Computed values

Calculations on the (31-2) surface of monoclinic VMg4O5 [C2/m] (on: cation) with r2SCAN+U yield an E_ads(O) on a metal or metalloid ion of -0.78 eV.